At the r²SCAN, for the best-conducting or the mean polarisation level, full-Heusler AlMnNi2 (remark: above a zero of ε1 at 1.72 eV that is too damped to count) shows a lowest plasmon energy (best-conducting or mean polarization) of 16.19 eV.